DFT results

polar o-phase (Pca21) ZrO2(001) with CoAl(110) top and bottom contacts shorted together, 8 cation planes thick, CsCl-type CoAl strained to fit the film, abrupt single-domain model, polarization counted from cubic fluorite, polarized from bottom to top, with one O moved from the film's outermost layer into the electrode at the bottom interface, one per 80 Å², neutral cell, planes counted from the interface that the polarization points away from by r2SCAN+rVV10 (remark: not checked against measurements; the electrode is strained by up to 6.5%) -> out-of-plane component of the cation–anion relative polar displacement for cation layer 2 0.34 angstrom, out-of-plane component of the cation–anion relative polar displacement for cation layer 3 0.35 angstrom, out-of-plane component of the cation–anion relative polar displacement for cation layer 4 0.35 angstrom, out-of-plane component of the cation–anion relative polar displacement for cation layer 5 0.35 angstrom, out-of-plane component of the cation–anion relative polar displacement for cation layer 6 0.36 angstrom, out-of-plane component of the cation–anion relative polar displacement for cation layer 7 0.38 angstrom
short-circuited RuO2(100)/Hf0.5Zr0.5O2(001)/RuO2(100) capacitor with a polar Pca2_1 film and O-terminated electrodes, 8 cation planes thick, ordered alloy, rutile RuO2 strained to fit the film, abrupt single-domain model, polarization counted from cubic fluorite, with 1/2 O removed and 1/2 F added for each outermost cation at its top interface, polarized away from the top interface, planes counted from the interface that the polarization points away from by r2SCAN+rVV10 (remark: not checked against measurements) -> out-of-plane component of the cation–anion relative polar displacement for cation layer 2 0.19 angstrom, out-of-plane component of the cation–anion relative polar displacement for cation layer 3 0.22 angstrom, out-of-plane component of the cation–anion relative polar displacement for cation layer 4 0.23 angstrom, out-of-plane component of the cation–anion relative polar displacement for cation layer 5 0.23 angstrom, out-of-plane component of the cation–anion relative polar displacement for cation layer 6 0.22 angstrom, out-of-plane component of the cation–anion relative polar displacement for cation layer 7 0.21 angstrom
slab of Pca2_1 Hf0.5Zr0.5O2(001) in contact on both sides with the Si face of short-circuited CoSi2(001) electrodes, 8 cation planes thick, ordered alloy, fluorite-type CoSi2 strained to fit the film, abrupt single-domain model, polarization counted from cubic fluorite, with 1/2 N added for each outermost cation at its top interface, polarized away from the top interface, planes counted from the interface that the polarization points away from by r2SCAN+rVV10 (remark: not checked against measurements; the electrode is strained by up to 5.1%) -> out-of-plane component of the cation–anion relative polar displacement for cation layer 2 0.30 angstrom, out-of-plane component of the cation–anion relative polar displacement for cation layer 3 0.31 angstrom, out-of-plane component of the cation–anion relative polar displacement for cation layer 4 0.31 angstrom, out-of-plane component of the cation–anion relative polar displacement for cation layer 5 0.31 angstrom, out-of-plane component of the cation–anion relative polar displacement for cation layer 6 0.31 angstrom, out-of-plane component of the cation–anion relative polar displacement for cation layer 7 0.30 angstrom
polar o-phase (Pca21) Hf0.5Zr0.5O2(001) with RuAl(110) top and bottom contacts shorted together, 8 cation planes thick, ordered alloy, CsCl-type RuAl strained to fit the film, abrupt single-domain model, polarization counted from cubic fluorite, with 1/2 O removed for each outermost cation at its top interface, polarized away from the top interface, planes counted from the interface that the polarization points away from by r2SCAN+rVV10 (remark: not checked against measurements) -> out-of-plane component of the cation–anion relative polar displacement for cation layer 2 0.29 angstrom, out-of-plane component of the cation–anion relative polar displacement for cation layer 3 0.30 angstrom, out-of-plane component of the cation–anion relative polar displacement for cation layer 4 0.30 angstrom, out-of-plane component of the cation–anion relative polar displacement for cation layer 5 0.31 angstrom, out-of-plane component of the cation–anion relative polar displacement for cation layer 6 0.31 angstrom, out-of-plane component of the cation–anion relative polar displacement for cation layer 7 0.32 angstrom
short-circuited Ru(0001)/Pca2_1-HfO2(111)/Ru(0001) heterostructure, 6 cation planes thick, hcp Ru strained to fit the film, abrupt single-domain model, polarization counted from cubic fluorite, with 1/2 O removed and 1/2 N added for each outermost cation at its top interface, polarized away from the top interface, planes counted from the interface that the polarization points away from by r2SCAN+rVV10 (remark: not checked against measurements) -> out-of-plane component of the cation–anion relative polar displacement for cation layer 2 0.18 angstrom, out-of-plane component of the cation–anion relative polar displacement for cation layer 3 0.18 angstrom, out-of-plane component of the cation–anion relative polar displacement for cation layer 4 0.18 angstrom, out-of-plane component of the cation–anion relative polar displacement for cation layer 5 0.18 angstrom, out-of-plane component of the cation–anion relative polar displacement for cation layer 6 0.23 angstrom
short-circuited W(110)/Pca2_1-Hf0.5Zr0.5O2(001)/W(110) heterostructure, 8 cation planes thick, ordered alloy, bcc W strained to fit the film, abrupt single-domain model, polarization counted from cubic fluorite, polarized from bottom to top, with one added O atom between cation planes 6 and 7 from the bottom, one per 79 Å², neutral cell, planes counted from the interface that the polarization points away from by r2SCAN+rVV10 (remark: not checked against measurements; the added atom left the layer that it was put in) -> out-of-plane component of the cation–anion relative polar displacement for cation layer 2 0.31 angstrom, out-of-plane component of the cation–anion relative polar displacement for cation layer 3 0.33 angstrom, out-of-plane component of the cation–anion relative polar displacement for cation layer 4 0.33 angstrom, out-of-plane component of the cation–anion relative polar displacement for cation layer 5 0.34 angstrom, out-of-plane component of the cation–anion relative polar displacement for cation layer 6 0.34 angstrom, out-of-plane component of the cation–anion relative polar displacement for cation layer 7 0.34 angstrom
ferroelectric orthorhombic (Pca2_1) Hf0.5Zr0.5O2(111) sandwiched between short-circuited Rh(111) electrodes, 6 cation planes thick, ordered alloy, fcc Rh strained to fit the film, abrupt single-domain model, polarization counted from cubic fluorite, with 1/2 O removed and 1/2 F added for each outermost cation at its top interface, polarized away from the top interface, planes counted from the interface that the polarization points away from by r2SCAN+rVV10 (remark: not checked against measurements) -> out-of-plane component of the cation–anion relative polar displacement for cation layer 2 0.18 angstrom, out-of-plane component of the cation–anion relative polar displacement for cation layer 3 0.19 angstrom, out-of-plane component of the cation–anion relative polar displacement for cation layer 4 0.19 angstrom, out-of-plane component of the cation–anion relative polar displacement for cation layer 5 0.18 angstrom, out-of-plane component of the cation–anion relative polar displacement for cation layer 6 0.24 angstrom